DFT results

* amorphous In-Ga-Zn oxide (In:Ga:Zn = 3:1:2), 36 In atoms, defect-free, quenched sample 6: LAK on r²SCAN geometries (remark: such values missed their lab check, which had only other elements; a learned potential made the glass) mean absolute ¹¹⁵In quadrupolar coupling constant C_Q over all sites 207 MHz, magnitude of the ¹¹⁵In quadrupole coupling constant C_Q averaged over the 17 atoms with 5 O nearest neighbors 220 MHz, magnitude of the ¹¹⁵In quadrupole coupling constant C_Q averaged over the 18 atoms with 6 O nearest neighbors 200 MHz
* low-density amorphous InGaZnO$_{4}$ (5.24 g/cm³), pristine structure: LAK on r²SCAN geometries (remark: such values missed their lab check, which had only other elements; a learned potential made the glass) mean absolute C_Q(¹¹⁵In), avg. of 8 quenched samples 215 MHz, site-averaged absolute QCC (C_Q) of In-115, minimum among 8 quenched structures 204 MHz, ¹¹⁵In ⟨abs(C_Q)⟩ (max over 8 quenched cells) 223 MHz, scatter (1σ) of the mean size of the quadrupole coupling C_Q of ¹¹⁵In (over 8 quenched samples) 7 MHz
* amorphous In-Ga oxide (In:Ga = 1:2), 24 In atoms, defect-free, quenched sample 1: HSE06 on r²SCAN geometries (remark: such values missed their lab check, which had only other elements; a learned potential made the glass) mean absolute ¹¹⁵In quadrupolar coupling constant C_Q over all sites 243 MHz, magnitude of the ¹¹⁵In quadrupole coupling constant C_Q averaged over the 10 atoms with 5 O nearest neighbors 255 MHz, magnitude of the ¹¹⁵In quadrupole coupling constant C_Q averaged over the 11 atoms with 6 O nearest neighbors 236 MHz
* amorphous In-Ga-Zn-O (In:Ga:Zn = 4:1:1), 48 In atoms, quenched sample no. 3, free of defects: r²SCAN (remark: such values missed their lab check, which had only other elements; a learned potential made the glass) mean absolute ¹¹⁵In quadrupolar coupling constant C_Q over all sites 208 MHz, magnitude of the ¹¹⁵In quadrupole coupling constant C_Q averaged over the 17 atoms with 5 O nearest neighbors 242 MHz, magnitude of the ¹¹⁵In quadrupole coupling constant C_Q averaged over the 29 atoms with 6 O nearest neighbors 188 MHz